Computed values

Within PBE0-D3(BJ)/SMD//B3LYP-D4 with no outer waters, the aqueous conversion of [Ta(C6H5O)(OH)4(H2O)] (octahedral, singlet, ligand bound by 1 phenolic O) to [Ta(C6H5O)(OH)4] (trigonal bipyramidal, singlet, ligand bound by 1 phenolic O) (balanced by liquid water; ligand, in any protonation state: phenolate) (remark: not checked against measurements) is found to have a standard-state Gibbs free energy change (25 °C) of 12.1 kJ mol⁻¹.
Within ωB97M-V/SMD//B3LYP-D4 with no outer waters, the aqueous conversion of [Co(C3H4N2)(OH)(H2O)4]⁺ (octahedral, quartet, ligand bound by 1 ring N, protonated at ring N) to [Co(C3H4N2)(OH)(H2O)2]⁺ (tetrahedral, quartet, ligand bound by 1 ring N, protonated at ring N) (balanced by liquid water; ligand, in any protonation state: imidazole) (remark: not checked against measurements) is found to have a standard-state Gibbs free energy change (25 °C) of 1.9 kJ mol⁻¹.
Within ωB97M-V/SMD//B3LYP-D4 with 12 explicit outer waters and a learned potential's vibrations, the aqueous conversion of [Zr(C3H6NO2)(OH)3(H2O)] (octahedral, singlet, ligand bound by 1 amine N and 1 carboxyl O) to [Zr(C3H7NO2)(OH)4(H2O)] (octahedral, singlet, ligand bound by 1 carboxyl O, protonated at amine N) (balanced by liquid water; ligand, in any protonation state: L-alaninate) (remark: not checked against measurements; unsure by about 10 kJ/mol) is found to have a standard-state Gibbs free energy change (25 °C) of 11.0 kJ mol⁻¹.
the aqueous conversion of [Ga(C4H5NO2)(OH)(H2O)4]²⁺ (octahedral, singlet, ligand bound by 1 carbonyl O, protonated at amide N) to [Ga(C4H4NO2)(H2O)5]²⁺ (octahedral, singlet, ligand bound by 1 amide N) (balanced by liquid water; ligand, in any protonation state: succinimidate) was studied in ωB97M-V/SMD//B3LYP-D4 with no outer waters (remark: not checked against measurements), where its standard-state Gibbs free energy change (25 °C) equals -7.9 kJ mol⁻¹.
Within LC-ωPBE-D3(BJ)/SMD//B3LYP-D4 with no outer waters, the aqueous conversion of [WO(O2)(OH)2(H2O)2] (distorted pentagonal bipyramidal, singlet, ligand bound by 2 O) to [WO(O2)(OH)2] (square pyramidal, singlet, ligand bound by 2 O) (balanced by liquid water; ligand, in any protonation state: peroxide) (remark: not checked against measurements) is found to have a standard-state Gibbs free energy change (25 °C) of 4.9 kJ mol⁻¹.
the aqueous conversion of [InCl2(OH)(H2O)3] (octahedral, singlet) to [InCl2(OH)(H2O)] (tetrahedral, singlet) (atom balance closed with H2O(liq)) was studied in r2SCAN-D4/SMD//B3LYP-D4 with no outer waters (remark: not checked against measurements), where its standard-state Gibbs free energy change (25 °C) equals 12.3 kJ mol⁻¹.
Within LC-ωPBE-D3(BJ)/SMD//B3LYP-D4 with no outer waters, the aqueous conversion of [In(NH3)2(H2O)4]³⁺ (octahedral, singlet) to [In(NH3)2(H2O)5]³⁺ (pentagonal bipyramidal, singlet) (balanced by liquid water) (remark: not checked against measurements) is found to have a standard-state Gibbs free energy change (25 °C) of 16.8 kJ mol⁻¹.
Within LC-ωPBE-D3(BJ)/SMD//B3LYP-D4 with no outer waters, the aqueous conversion of [Co(C2H3O2)(H2O)5]²⁺ (octahedral, singlet, ligand bound by 1 carboxyl O) to [Co(C2H3O2)(H2O)4]²⁺ (octahedral, singlet, ligand bound by 2 carboxyl O) (balanced by liquid water; ligand, in any protonation state: acetate) (remark: not checked against measurements) is found to have a standard-state Gibbs free energy change (25 °C) of 6.3 kJ mol⁻¹.